r2SCAN predicts that the (010) facet of MoV2Bi2Cs2O12 (space group Cc) has an ionization potential of 5.9 eV.